First-principles data

When Zn_Al in indium gallium aluminum nitride In2GaAlN4 (space group #156) (1 of 4 replaced) is calculated with PBE, the theoretical maximum gap around the Fermi energy is 0.493 eV and the theoretical energy separation between the highest filled and lowest empty states is 0.000 eV.
We ran PBE on a (110)-oriented surface of intermetallic Li2ScAg2 (space group #12) (t_film = 6.9 Å) and found that its density of states within about 0.2 eV of the Fermi energy is 0.708 states/eV per atom.
When the tin lead oxide SnPb3O4 (space group #107) is calculated with HSE03, the theoretical bandgap energy is 1.34 eV.
When Sn substituting for Ga in GaAlNP (space group R3m) (1 in 7) is calculated with PBE+D3(BJ) (remark: doubtful: it includes the strain energy of another functional's geometry), the ΔE_sub is 0.81 eV.